DFT results

compound	symmetry	method	bulk modulus [GPa]
GaZn2Zr	No. 139	PET-OMAD-S (machine-learned potential)	93